Simulation summary

Compound  Symmetry  System  Method  Result
alpha-zirconium  -  -  DFT-r2SCAN  magnetic moment per atom 0.00 μB/atom
Cu3As2  R32, No. 155  -  r2SCAN+rVV10  enthalpy of formation 0.05 eV atom⁻¹
MoTaC(100) surface  C2/m, No. 12  -  DFT-r2SCAN  specific surface energy 2.82 J m⁻²
Ba4MnFeWSbO12  P42mc  -  DFT-r2SCAN  enthalpy of formation -2.52 eV atom⁻¹
BiIn2Na  Pmma, No. 51  -  r2SCAN+rVV10  volume per atom 26.8 Å³/atom
SnYSrSb3  P2_1/m, No. 11  -  DFT-r2SCAN  D_calc 5.37 g/cm^3; energy relative to competing phases 68 meV per atom; atomisation energy per atom 3.61 eV atom⁻¹; electronic density of states at the Fermi level N(EF) 0.20 per eV per atom
Sn3Pd4Co2Sc3  I4/mmm, No. 139  -  DFT (LDA)  magnetic moment per atom 0.00 μB/atom
In3SbS4  Pnma  -  r2SCAN+rVV10  enthalpy of formation -0.65 eV atom⁻¹
Al3NiO5  Pmmm, No. 47  -  r2SCAN+U  shear modulus G 39 GPa; Young's modulus of elasticity 110 GPa
ThLaCaB3N6  P-1, No. 2  -  r2SCAN+rVV10  enthalpy of formation -1.60 eV atom⁻¹
Cu2PdGeO5  P2/m  -  DFT-r2SCAN  magnetic moment per atom 0.00 μB/atom
PdAs2S4  P2_1/c, No. 14  -  r2SCAN+rVV10  volume per atom 22.9 Å³/atom
Nb3TiO6  R-3, No. 148  -  r2SCAN+U+rVV10  enthalpy of formation -2.82 eV atom⁻¹
PtO(SO4)  P21/c  -  r2SCAN+rVV10  enthalpy of formation -0.94 eV atom⁻¹
FeRhBe2  Fm-3m  -  DFT-PBEsol  enthalpy of formation -0.34 eV atom⁻¹
Ca5Cr3O13  P63/m  (11-22) surface  DFT-r2SCAN  specific surface energy 0.65 J m⁻²
Co3FeLu4C4  P-4m2, No. 115  double counting: fixed, bands: r2scan, kelvin: 600  r2SCAN+DMFT at 600 K with a fixed double counting, paramagnetic  DMFT bandgap Eg in the PM phase 0.0 eV; largest long-lived local moment along one axis in paramagnetic DMFT 0.72 μB; maximum instantaneous local moment along a single axis (DMFT) 1.85 μB
MoV8Ge  P2/m, No. 10  -  DFT-r2SCAN  volume per atom 13.6 Å³/atom
Cm6NiSb2  Immm  (312) surface  DFT-r2SCAN  specific surface energy 0.82 J m⁻²
MnLiPo2  Pnnm, No. 58  -  DFT-r2SCAN  D_calc 7.54 g/cm^3; energy relative to competing phases 25 meV per atom; atomisation energy per atom 2.80 eV atom⁻¹; electronic density of states at the Fermi level N(EF) 0.22 per eV per atom
TiNiSiO5  Cc, No. 9  -  r2SCAN+U  enthalpy of formation -2.65 eV atom⁻¹
LiSi2N3  Cmc21  -  G₀W₀@r2SCAN  computed lowest direct energy gap at the G0W0 level including spin–orbit interaction 7.90 eV; computed Eg,dir − Eg (G0W0+SOC) 0.46 eV
BaCaSn4  P-3m1  -  DFT-r2SCAN  magnetic moment per atom 0.00 μB/atom
Ag3ZrSi  P4/m, No. 83  -  DFT-r2SCAN  magnetic moment per atom 0.00 μB/atom